Calculated properties

* Ge3Si (space group P3m1): PET-MAD-S 1.6 (machine-learned potential) ΔEf 0.01 eV per atom
* Cd1 Cu1 O4 Pb2 (space group P4/mmm): rev-vdW-DF2 (remark: doubtful: it includes the strain energy of another functional's geometry) ΔEf -0.92 eV per atom